According to r2SCAN, an O atom (bonded to 2 In and 2 Zn; 3.67 Å from the defect) at an O vacancy holding one H (charge -1; as H on metal; the missing O was bonded to 3 In; nearest metals In at 1.6 Å, In at 2.1 Å, In at 2.2 Å, Ga at 2.9 Å and Ga at 3.5 Å) in amorphous InGaZnO4 (cooled at 3 K/ps) (remark: such values missed their lab check; a learned potential made the glass; metals trap two of the electrons, and in HSE06 such forms are almost never as stable as charge +1; the sign means little, as η is near 1) has a ¹⁷O quadrupole coupling C_Q (eQV_zz/h) of 1.69 MHz and a ηQ of 1.